Relaxed structures from a DFT study of these cases:
- W on Ga's site with added H near the interface of amorphous Al2O3 on β-Ga2O3(-201)
- W on Ga's site near the interface of amorphous Al2O3 on β-Ga2O3(-201)

They can include metastable forms and reference structures, such as a clean host or a free molecule. Learned potentials proposed many of the starting structures, and made any amorphous part.

A periodic cell (Al48Ga59HO162W, charge -1, net moment 3 μB), relaxed in r2SCAN:
271
Lattice="10.5862 0 0 0.3246 10.5813 0 0 0 25.3893" pbc="T T T"
Al 0.483 9.95 0.02
Ga 5.98 8.695 0.102
Ga 3.694 6.67 0.201
Ga 9.893 2.273 0.33
Ga 7.835 0.151 0.397
Ga 1.707 4.245 0.437
O 3.389 4.869 0.847
O 5.459 6.952 0.798
O 7.607 9.092 1.049
O 0.993 2.691 1.107
O 6.228 4.024 1.15
O 0.407 5.522 1.082
O 4.782 9.957 1.108
O 9.606 0.477 1.181
O 3.897 1.92 1.233
O 8.403 6.141 1.162
O 6.661 1.43 1.278
O 2.631 7.69 1.301
O 10.502 8.496 1.32
O 1.865 10.436 1.321
O 8.848 3.387 1.438
Ga 6.473 5.889 2.01
Ga 4.357 3.763 2.081
Ga 2.092 1.607 2.223
Ga 1.052 7.189 2.241
Ga 8.702 8.032 2.172
Ga 3.234 9.282 2.154
Ga 5.09 0.793 2.398
Ga 7.288 2.898 2.461
Ga 9.402 4.949 2.473
Ga 10.852 10.119 2.621
O 4.959 5.31 3.138
O 2.785 3.206 3.182
O 7.14 7.362 3.163
O 3.331 0.39 3.297
O 5.518 2.534 3.33
O 9.905 6.72 3.263
O 7.681 4.644 3.357
O 2.079 6.037 3.443
O 4.296 8.197 3.431
O 1.496 8.838 3.412
O 0.643 1.079 3.497
O 9.273 9.448 3.466
O 6.459 10.264 3.524
O 8.331 1.775 3.61
O 10.532 3.942 3.594
Ga 3.797 6.499 3.946
Ga 6.002 8.538 4.007
Ga 7.805 0.106 4.148
Ga 10.02 2.269 4.142
Ga 1.676 4.357 4.071
Ga 3.197 0.529 5.147
Ga 9.754 6.899 5.123
Ga 5.384 2.659 5.181
Ga 7.566 4.781 5.198
Ga 1.379 8.97 5.243
O 4.894 0.975 5.724
O 9.266 5.229 5.744
O 7.075 3.099 5.758
O 0.845 7.296 5.756
O 3.062 9.446 5.766
O 4.227 3.85 5.936
O 1.497 4.497 5.942
O 6.412 5.975 5.938
O 3.666 6.615 5.866
O 5.865 8.721 5.896
O 7.688 0.272 5.993
O 2.065 1.721 5.969
O 9.873 2.403 5.997
O 8.611 8.068 5.955
O 10.795 10.183 5.986
Ga 4.864 5.389 6.933
Ga 1.906 6.24 6.944
Ga 4.101 8.357 6.937
Ga 0.503 1.148 6.99
Ga 8.111 2.043 7.009
Ga 2.687 3.252 6.971
Ga 10.295 4.154 6.984
Ga 7.049 7.504 6.956
Ga 9.228 9.611 6.983
Ga 6.258 10.493 6.966
O 9.315 0.794 8.006
O 6.557 1.449 8.01
O 0.912 2.91 7.995
O 8.742 3.584 8.024
O 3.11 5.024 7.974
O 0.365 5.671 8.03
O 5.276 7.137 7.968
O 2.531 7.77 7.985
O 7.458 9.245 7.991
O 4.722 9.894 7.981
O 1.55 0.074 8.222
O 3.734 2.192 8.205
O 5.9 4.32 8.197
O 8.076 6.43 8.207
O 10.274 8.547 8.208
Ga 3.252 0.508 8.771
Ga 5.415 2.648 8.793
Ga 7.576 4.767 8.813
Ga 9.765 6.875 8.751
Ga 1.385 8.976 8.768
Ga 3.021 5.104 9.829
Ga 5.155 7.29 9.837
Ga 9.172 0.932 9.866
Ga 0.759 3.043 9.856
Ga 7.329 9.398 9.857
O 0.296 1.347 10.392
O 2.472 3.438 10.36
O 4.694 5.601 10.377
O 6.856 7.707 10.394
O 9.033 9.82 10.397
O 5.848 0.024 10.616
O 3.117 0.635 10.627
O 8.026 2.138 10.639
O 9.682 7.032 10.624
O 3.996 8.483 10.608
O 1.249 9.048 10.637
O 5.278 2.795 10.653
O 10.222 4.25 10.676
O 7.476 4.907 10.67
O 1.956 6.165 10.947
Ga 1.334 0.287 11.638
Ga 3.517 2.391 11.633
Ga 6.475 1.549 11.682
Ga 8.646 3.659 11.71
Ga 5.666 4.553 11.704
Ga 10.712 5.828 11.678
Ga 7.827 6.657 11.709
Ga 2.486 7.962 11.712
Ga 10.053 8.767 11.67
Ga 4.651 10.005 11.673
O 3.934 4.082 12.511
O 1.972 1.806 12.607
O 8.506 8.188 12.647
O 10.693 10.288 12.629
O 4.72 1.22 12.719
O 6.879 3.303 12.729
O 6.284 6.085 12.661
O 2.855 9.656 12.7
O 7.531 0.44 12.827
O 9.745 2.562 12.833
O 9.064 5.439 12.765
O 0.678 7.528 12.825
O 5.696 8.911 12.834
H 0.832 4.543 12.978
O 3.506 6.931 12.963
W 2.452 5.259 13.1
Ga 9.212 0.904 13.401
Ga 0.857 2.928 13.501
Ga 7.361 9.365 13.47
Ga 5.202 7.27 13.555
Al 2.745 9.833 14.511
Al 4.64 1.264 14.555
Al 6.843 3.379 14.566
Al 8.973 5.533 14.645
Al 0.5 7.676 14.669
O 4.432 10.201 14.942
O 6.296 1.736 14.991
O 8.508 3.857 15.024
O 2.551 5.123 15.023
O 5.568 4.494 15.06
O 10.655 5.983 15.064
O 1.317 0.424 15.186
O 9.075 0.992 15.218
O 2.103 8.306 15.18
O 3.515 2.433 15.283
O 0.664 3.014 15.3
O 7.241 9.484 15.294
O 7.866 6.684 15.358
O 5.263 7.415 15.35
O 9.919 8.775 15.425
Al 3.866 4.183 15.855
Al 7.256 0.692 16.198
Al 1.9 1.938 16.168
Al 9.565 2.739 16.246
Al 5.971 5.932 16.243
Al 5.523 9.054 16.198
Al 10.433 10.379 16.26
Al 1.192 5.08 16.406
Al 8.363 8.175 16.395
Al 2.332 8.276 17.008
O 5.624 0.135 17.065
O 7.945 2.276 17.054
O 4.418 5.411 17.061
O 0.067 1.409 17.201
O 2.479 3.869 17.203
O 10.328 4.216 17.222
O 1.433 6.737 17.298
O 3.923 9.07 17.269
O 8.71 10.23 17.281
O 7.032 5.051 17.367
O 6.685 8.051 17.379
O 1.021 9.459 17.456
O 2.603 1.039 17.572
O 9.273 7.15 17.712
Al 4.084 0.168 17.93
Al 1.082 0.426 18.297
O 5.261 3.176 18.31
Al 7.067 3.299 18.271
Al 8.2 5.858 18.356
Al 3.9 4.303 18.489
Al 0.296 7.37 18.676
Al 7.882 0.429 18.911
Al 10.209 4.075 18.971
O 8.48 4.228 19.136
Al 6.63 8.232 19.146
O 6.891 1.792 19.371
O 4.38 0.511 19.642
O 10.734 5.719 19.571
O 2.135 7.905 19.572
O 4.159 5.606 19.72
O 7.464 6.741 19.714
O 4.941 8.397 19.748
O 7.611 9.533 19.76
O 9.262 0.56 19.927
O 0.453 2.839 19.882
O 3.423 3.121 19.931
O 10.336 8.518 19.945
O 1.229 0.138 19.964
Al 5.222 2.253 20.026
Al 3.638 7.218 20.134
Al 1.954 3.111 20.793
Al 1.28 9.077 20.827
Al 4.449 9.807 20.8
Al 10.6 1.241 20.918
Al 9.114 9.534 20.898
O 5.865 3.772 20.983
Al 5.012 5.308 21.326
Al 0.332 5.833 21.318
Al 7.978 6.453 21.387
O 1.622 4.659 21.723
O 4.087 6.9 21.841
O 2.945 9.435 21.764
O 5.395 1.502 21.905
O 1.605 1.839 21.944
O 9.255 5.232 21.863
O 8.674 7.979 21.931
O 0.949 7.327 22.008
O 10.659 10.197 21.965
O 6.402 6.257 22.087
O 5.548 9.352 22.111
O 9.524 2.183 22.252
O 8.175 10.5 22.35
Al 6.174 0.131 22.702
Al 5.616 3.127 22.69
O 4.296 4.414 22.77
Al 5.493 7.662 22.814
Al 8.911 3.718 22.886
Al 9.296 0.622 23.204
Al 2.659 4.758 23.168
O 7.212 3.699 23.476
Al 3.128 9.415 23.544
Al 1.761 1.725 23.661
Al 1.004 7.377 23.737
Al 8.635 8.299 23.663
O 6.934 7.964 24.003
O 3.068 0.534 24.106
O 2.081 3.404 24.169
O 2.208 6.128 24.242
O 9.89 7.048 24.25
O 4.29 8.174 24.218
O 1.558 8.951 24.281
O 0.264 1.032 24.37
O 5.278 2.433 24.385
O 9.762 4.13 24.426
O 9.435 9.723 24.424
O 6.229 10.523 24.494
O 8.271 1.684 24.693
Al 4.51 0.991 25.118
Al 6.824 2.9 25.101
Al 9.598 5.659 25.29

A periodic cell (Al48Ga59HO162W, charge +2), relaxed in r2SCAN:
271
Lattice="10.5862 0 0 0.3246 10.5813 0 0 0 25.3893" pbc="T T T"
Al 0.465 9.938 0.024
Ga 5.975 8.68 0.125
Ga 3.686 6.654 0.213
Ga 9.885 2.257 0.343
Ga 7.83 0.144 0.412
Ga 1.697 4.231 0.445
O 3.383 4.854 0.827
O 5.45 6.942 0.79
O 7.608 9.078 1.039
O 0.988 2.672 1.094
O 0.404 5.513 1.075
O 4.769 9.948 1.098
O 9.593 0.47 1.178
O 3.887 1.909 1.234
O 6.214 4.018 1.152
O 8.393 6.132 1.159
O 6.654 1.431 1.26
O 2.616 7.685 1.281
O 10.491 8.489 1.305
O 1.853 10.427 1.31
O 8.826 3.383 1.415
Ga 6.464 5.879 2.01
Ga 4.347 3.756 2.079
Ga 3.219 9.271 2.149
Ga 2.084 1.595 2.223
Ga 1.043 7.179 2.228
Ga 8.696 8.019 2.174
Ga 5.076 0.787 2.403
Ga 7.276 2.895 2.466
Ga 9.39 4.942 2.469
Ga 10.846 10.107 2.619
O 4.949 5.301 3.132
O 2.775 3.2 3.171
O 7.13 7.351 3.156
O 3.323 0.376 3.289
O 5.511 2.521 3.327
O 9.901 6.71 3.253
O 7.675 4.632 3.354
O 2.07 6.033 3.436
O 4.283 8.19 3.423
O 1.493 8.824 3.397
O 0.637 1.066 3.491
O 9.268 9.437 3.459
O 6.45 10.255 3.513
O 8.32 1.769 3.603
O 10.522 3.935 3.583
Ga 3.788 6.491 3.935
Ga 5.991 8.528 3.992
Ga 7.797 0.096 4.129
Ga 10.012 2.26 4.122
Ga 1.666 4.352 4.056
Ga 3.195 0.51 5.134
Ga 9.755 6.883 5.109
Ga 5.38 2.644 5.173
Ga 7.569 4.764 5.19
Ga 1.38 8.95 5.222
O 4.885 0.964 5.727
O 9.263 5.219 5.75
O 7.065 3.091 5.77
O 0.838 7.287 5.761
O 3.052 9.435 5.773
O 4.231 3.834 5.945
O 1.501 4.49 5.935
O 6.416 5.951 5.944
O 3.663 6.602 5.865
O 8.604 8.05 5.935
O 5.856 8.701 5.887
O 7.682 0.259 5.979
O 2.069 1.708 5.955
O 9.871 2.389 5.98
O 10.796 10.158 5.978
Ga 0.5 1.137 6.946
Ga 2.686 3.237 6.947
Ga 4.862 5.376 6.917
Ga 1.907 6.227 6.931
Ga 7.052 7.487 6.929
Ga 4.101 8.337 6.919
Ga 9.22 9.591 6.946
Ga 6.254 10.473 6.943
Ga 8.112 2.019 6.984
Ga 10.303 4.14 6.961
O 9.313 0.773 7.987
O 6.562 1.424 8.015
O 0.92 2.897 7.97
O 8.755 3.553 8.019
O 3.115 5.022 7.986
O 0.378 5.648 8.041
O 5.275 7.111 7.965
O 2.528 7.755 7.99
O 7.451 9.224 7.97
O 4.726 9.869 7.978
O 1.529 0.088 8.212
O 3.723 2.192 8.213
O 5.88 4.328 8.236
O 8.071 6.428 8.216
O 10.237 8.535 8.205
Ga 3.245 0.492 8.714
Ga 9.77 6.849 8.738
Ga 1.357 8.98 8.68
Ga 5.416 2.632 8.757
Ga 7.589 4.748 8.755
Ga 9.166 0.91 9.826
Ga 0.764 3.037 9.807
Ga 3.031 5.092 9.821
Ga 5.179 7.256 9.811
Ga 7.33 9.374 9.815
O 0.272 1.363 10.401
O 2.47 3.436 10.368
O 6.861 7.694 10.409
O 9.011 9.816 10.412
O 4.681 5.601 10.474
O 3.111 0.612 10.59
O 8.017 2.107 10.638
O 10.227 4.232 10.642
O 7.501 4.877 10.642
O 9.708 6.987 10.632
O 4.004 8.446 10.581
O 1.208 9.067 10.569
O 6.17 10.569 10.608
O 5.275 2.788 10.652
O 2.043 6.158 11.041
Ga 3.495 2.316 11.548
Ga 1.313 0.293 11.595
Ga 6.47 1.51 11.641
Ga 8.678 3.629 11.64
Ga 5.788 4.509 11.616
Ga 2.42 8.006 11.564
Ga 10.05 8.738 11.635
Ga 4.652 9.956 11.618
Ga 0.19 5.756 11.701
Ga 7.896 6.643 11.663
O 3.943 4.012 12.538
O 1.98 1.786 12.611
O 2.84 9.649 12.626
O 10.691 10.262 12.613
O 4.712 1.192 12.687
O 6.882 3.305 12.747
O 6.364 6.046 12.657
O 8.529 8.159 12.663
O 7.488 0.433 12.845
O 9.679 2.544 12.842
O 9.115 5.409 12.758
O 0.678 7.504 12.796
O 5.686 8.873 12.839
O 1.26 4.565 12.863
O 3.458 7.148 12.977
W 2.943 5.404 13.246
Ga 9.189 0.858 13.358
Ga 0.788 2.885 13.424
Ga 7.363 9.334 13.432
Ga 5.267 7.214 13.542
H 4.495 5.475 13.959
Al 2.761 9.738 14.414
Al 4.662 1.181 14.489
Al 6.913 3.363 14.558
Al 9.081 5.516 14.587
Al 0.501 7.679 14.612
O 4.426 10.139 14.906
O 6.273 1.755 14.997
O 2.565 5.278 14.973
O 1.283 0.28 15.107
O 8.559 3.881 15.066
O 10.69 6.012 15.121
O 9.067 0.985 15.189
O 0.753 2.947 15.24
O 2.116 8.259 15.157
O 3.543 2.322 15.328
O 5.697 4.477 15.324
O 7.957 6.679 15.325
O 7.237 9.486 15.271
O 5.304 7.365 15.375
O 9.938 8.782 15.407
Al 1.843 1.712 16.011
Al 7.276 0.685 16.146
Al 6.424 6.109 16.052
Al 9.633 2.741 16.228
Al 4.291 3.693 16.216
Al 5.533 9.068 16.185
Al 10.461 10.371 16.2
Al 1.275 5.212 16.439
Al 8.436 8.303 16.46
O 5.607 0.143 17.048
O 7.962 2.291 17.038
Al 2.31 8.34 16.979
O 0.091 1.393 17.118
O 10.53 4.176 17.216
O 2.862 4.329 17.209
O 1.474 6.799 17.329
O 3.92 9.075 17.251
O 8.697 10.212 17.251
O 6.726 8.059 17.356
O 1.019 9.499 17.442
O 2.59 1.076 17.545
O 6.914 5.235 17.482
O 9.297 7.183 17.716
O 5.147 3.398 17.778
Al 4.068 0.153 17.935
Al 7.029 3.369 18.174
Al 1.051 0.459 18.31
Al 8.222 5.931 18.42
Al 3.829 4.16 18.714
Al 0.323 7.413 18.72
Al 7.818 0.491 18.873
Al 10.242 4.093 18.953
O 8.497 4.232 19.008
Al 6.62 8.254 19.147
O 6.686 1.868 19.209
O 4.187 5.597 19.632
O 10.716 5.738 19.567
O 2.095 7.901 19.594
O 4.362 0.465 19.667
O 4.913 8.367 19.706
O 7.56 9.601 19.73
O 0.494 2.847 19.847
O 7.483 6.797 19.758
O 9.197 0.661 19.882
O 10.301 8.572 19.937
O 1.199 0.154 19.965
O 3.455 2.972 19.952
Al 3.605 7.199 20.118
Al 5.225 2.068 20.262
Al 1.947 3.069 20.837
Al 4.417 9.734 20.811
Al 10.557 1.254 20.927
O 5.807 3.723 20.927
Al 1.239 9.09 20.866
Al 9.072 9.582 20.905
Al 5.032 5.304 21.333
Al 0.331 5.822 21.326
Al 7.989 6.49 21.436
O 1.662 4.654 21.68
O 9.248 5.232 21.843
O 4.092 6.861 21.792
O 2.922 9.411 21.77
O 10.616 10.226 21.934
O 5.397 1.474 21.961
O 1.59 1.812 21.96
O 0.922 7.328 22.001
O 8.656 8.026 21.952
O 6.404 6.229 22.095
O 5.557 9.316 22.083
O 9.515 2.202 22.232
O 8.155 10.56 22.308
Al 6.17 0.072 22.745
O 4.287 4.393 22.739
Al 5.609 3.13 22.751
Al 5.486 7.642 22.835
Al 8.902 3.722 22.899
Al 9.265 0.647 23.223
Al 2.655 4.75 23.178
O 7.197 3.694 23.47
Al 3.108 9.403 23.566
Al 1.747 1.712 23.688
Al 0.99 7.367 23.74
Al 8.632 8.278 23.704
O 6.921 7.955 24.001
O 3.063 0.524 24.102
O 2.069 3.399 24.158
O 2.204 6.127 24.217
O 9.878 7.03 24.244
O 4.272 8.151 24.19
O 1.53 8.949 24.266
O 0.242 1.024 24.362
O 5.274 2.418 24.398
O 9.759 4.132 24.413
O 9.412 9.727 24.407
O 6.212 10.499 24.501
O 8.265 1.673 24.674
Al 4.498 0.971 25.138
Al 6.823 2.881 25.133
Al 9.589 5.646 25.297

A periodic cell (Al48Ga59HO162W, charge -3, net moment 1 μB), relaxed in r2SCAN:
271
Lattice="10.5862 0 0 0.3246 10.5813 0 0 0 25.3893" pbc="T T T"
Al 0.488 9.944 0.021
Ga 5.984 8.694 0.097
Ga 3.699 6.665 0.203
Ga 9.896 2.266 0.329
Ga 7.84 0.15 0.394
Ga 1.713 4.238 0.441
O 3.399 4.863 0.827
O 5.467 6.948 0.778
O 7.617 9.087 1.028
O 0.998 2.678 1.089
O 6.232 4.021 1.139
O 0.418 5.518 1.065
O 8.409 6.137 1.148
O 4.787 9.958 1.09
O 9.61 0.474 1.169
O 3.901 1.915 1.222
O 6.667 1.434 1.254
O 2.631 7.694 1.283
O 10.509 8.499 1.307
O 1.869 10.433 1.31
O 8.843 3.389 1.414
Ga 6.476 5.887 2.008
Ga 4.362 3.761 2.079
Ga 2.095 1.603 2.223
Ga 1.059 7.191 2.244
Ga 8.706 8.031 2.172
Ga 3.238 9.279 2.157
Ga 5.091 0.791 2.401
Ga 7.291 2.897 2.462
Ga 9.402 4.949 2.473
Ga 10.855 10.117 2.623
O 4.961 5.31 3.12
O 7.141 7.363 3.146
O 2.782 3.209 3.156
O 3.334 0.386 3.288
O 5.521 2.529 3.319
O 7.682 4.641 3.349
O 9.91 6.72 3.252
O 2.091 6.031 3.425
O 4.306 8.189 3.412
O 1.502 8.837 3.406
O 0.644 1.079 3.483
O 9.272 9.449 3.452
O 6.47 10.255 3.504
O 8.341 1.764 3.589
O 10.541 3.932 3.571
Ga 3.805 6.495 3.959
Ga 6.006 8.533 4.02
Ga 1.681 4.356 4.075
Ga 7.806 0.103 4.16
Ga 10.023 2.266 4.152
Ga 9.754 6.899 5.128
Ga 3.2 0.528 5.151
Ga 5.384 2.656 5.183
Ga 7.566 4.778 5.203
Ga 1.381 8.968 5.249
O 4.904 0.965 5.709
O 7.083 3.086 5.739
O 9.273 5.219 5.728
O 0.853 7.288 5.742
O 3.072 9.437 5.751
O 4.223 3.852 5.919
O 1.495 4.496 5.938
O 6.413 5.977 5.934
O 3.671 6.615 5.868
O 5.869 8.721 5.901
O 7.688 0.271 5.999
O 2.062 1.722 5.957
O 9.869 2.396 5.996
O 8.61 8.07 5.956
O 10.792 10.182 5.982
Ga 4.866 5.384 6.941
Ga 4.103 8.358 6.949
Ga 0.504 1.145 6.997
Ga 8.105 2.042 7.023
Ga 2.687 3.251 6.972
Ga 10.291 4.153 6.992
Ga 1.907 6.239 6.954
Ga 7.052 7.5 6.971
Ga 9.23 9.608 7
Ga 6.257 10.495 6.982
O 9.311 0.788 8.018
O 6.548 1.453 8.016
O 0.908 2.901 7.988
O 8.731 3.586 8.013
O 3.116 5.017 7.968
O 0.364 5.671 8.025
O 5.284 7.136 7.976
O 2.531 7.776 7.979
O 7.461 9.244 8.005
O 4.718 9.899 7.981
O 1.554 0.069 8.218
O 3.736 2.189 8.197
O 5.909 4.31 8.188
O 8.085 6.424 8.216
O 10.28 8.538 8.217
Ga 3.251 0.511 8.789
Ga 5.408 2.653 8.82
Ga 7.576 4.762 8.841
Ga 9.773 6.867 8.782
Ga 1.389 8.974 8.789
Ga 3.024 5.107 9.833
Ga 9.169 0.918 9.886
Ga 0.74 3.037 9.852
Ga 5.161 7.283 9.852
Ga 7.338 9.391 9.877
O 0.297 1.338 10.396
O 2.452 3.438 10.352
O 4.71 5.585 10.367
O 6.865 7.699 10.413
O 9.044 9.802 10.422
O 5.858 0.023 10.632
O 3.119 0.642 10.638
O 8.013 2.125 10.649
O 10.147 4.234 10.597
O 4.017 8.501 10.606
O 5.255 2.796 10.676
O 7.452 4.9 10.688
O 9.7 7.021 10.658
O 1.257 9.066 10.655
O 1.977 6.238 10.864
Ga 1.334 0.287 11.656
Ga 6.462 1.555 11.695
Ga 3.479 2.419 11.681
Ga 8.626 3.651 11.722
Ga 10.702 5.748 11.651
Ga 7.813 6.639 11.735
Ga 2.507 7.967 11.711
Ga 10.078 8.744 11.709
Ga 4.652 10.018 11.682
Ga 5.595 4.558 11.759
O 3.859 4.099 12.538
O 10.692 10.291 12.649
O 4.725 1.222 12.738
O 1.981 1.749 12.658
O 6.854 3.296 12.744
O 6.258 6.089 12.681
O 8.514 8.177 12.674
O 2.879 9.652 12.715
O 7.543 0.459 12.848
O 9.775 2.597 12.835
O 8.987 5.426 12.781
O 3.504 6.909 12.942
O 0.75 7.578 12.877
O 5.696 8.924 12.854
H 0.639 4.67 13.033
W 2.254 5.324 13.017
Ga 9.24 0.95 13.394
Ga 0.956 3.052 13.477
Ga 7.371 9.376 13.463
Ga 5.165 7.277 13.554
Al 2.749 9.823 14.513
Al 4.636 1.273 14.56
Al 6.835 3.377 14.566
Al 8.951 5.532 14.641
Al 0.522 7.675 14.684
O 6.291 1.74 15.017
O 8.492 3.853 15.046
O 5.567 4.5 15.05
O 2.501 5.147 15.001
O 4.426 10.214 14.972
O 10.617 6.002 15.088
O 1.299 0.37 15.232
O 9.074 0.989 15.222
O 2.128 8.299 15.205
O 3.506 2.438 15.288
O 0.651 2.961 15.303
O 7.248 9.487 15.297
O 7.845 6.674 15.389
O 5.264 7.428 15.355
O 9.933 8.772 15.439
Al 3.829 4.229 15.793
Al 7.277 0.683 16.187
Al 1.893 1.924 16.152
Al 9.579 2.728 16.23
Al 5.987 5.933 16.221
Al 5.531 9.058 16.198
Al 10.47 10.379 16.238
Al 1.197 5.084 16.377
Al 8.369 8.19 16.396
O 4.424 5.417 17.037
Al 2.348 8.27 17.013
O 5.639 0.132 17.08
O 7.964 2.257 17.079
O 0.063 1.391 17.221
O 2.484 3.892 17.208
O 10.332 4.218 17.214
O 1.438 6.739 17.308
O 3.934 9.069 17.29
O 8.715 10.214 17.282
O 7.025 5.046 17.376
O 6.693 8.06 17.384
O 1.027 9.436 17.481
O 2.606 1.041 17.573
O 9.273 7.158 17.718
Al 4.09 0.172 17.924
Al 1.09 0.414 18.294
O 5.271 3.18 18.321
Al 7.076 3.299 18.27
Al 8.201 5.86 18.347
Al 3.905 4.309 18.451
Al 0.298 7.385 18.66
Al 7.89 0.442 18.892
Al 10.219 4.085 18.957
O 8.49 4.236 19.137
Al 6.641 8.243 19.141
O 6.897 1.796 19.384
O 4.381 0.514 19.641
O 10.74 5.728 19.568
O 2.148 7.911 19.586
O 4.17 5.604 19.706
O 7.47 6.747 19.711
O 4.954 8.396 19.75
O 7.619 9.543 19.757
O 9.266 0.566 19.923
O 0.455 2.851 19.883
O 3.431 3.125 19.932
O 10.342 8.523 19.946
O 1.235 0.143 19.966
Al 5.225 2.263 20.02
Al 3.651 7.215 20.123
Al 1.96 3.117 20.787
Al 1.287 9.08 20.826
Al 4.455 9.808 20.793
Al 10.604 1.248 20.911
Al 9.119 9.545 20.89
O 5.876 3.775 20.987
Al 5.017 5.307 21.317
Al 0.337 5.839 21.311
Al 7.983 6.458 21.38
O 1.628 4.665 21.719
O 4.094 6.899 21.831
O 2.953 9.442 21.764
O 5.396 1.506 21.902
O 1.61 1.847 21.941
O 9.259 5.237 21.858
O 8.677 7.985 21.928
O 0.949 7.332 22.007
O 10.664 10.204 21.96
O 6.408 6.258 22.08
O 5.56 9.354 22.099
O 9.528 2.188 22.244
O 8.181 10.51 22.34
Al 6.18 0.135 22.693
Al 5.621 3.128 22.691
O 4.299 4.416 22.765
Al 5.498 7.665 22.806
Al 8.914 3.721 22.879
Al 9.301 0.626 23.202
Al 2.663 4.76 23.165
O 7.217 3.697 23.474
Al 3.133 9.419 23.543
Al 1.766 1.727 23.658
Al 1.009 7.377 23.735
Al 8.642 8.294 23.662
O 6.939 7.964 23.993
O 3.075 0.537 24.099
O 2.086 3.405 24.162
O 2.218 6.134 24.227
O 9.896 7.044 24.243
O 4.298 8.181 24.202
O 1.562 8.953 24.271
O 0.27 1.029 24.359
O 5.285 2.43 24.38
O 9.77 4.133 24.409
O 9.444 9.72 24.411
O 6.235 10.522 24.479
O 8.281 1.676 24.675
Al 4.519 0.986 25.119
Al 6.831 2.893 25.107
Al 9.606 5.653 25.286
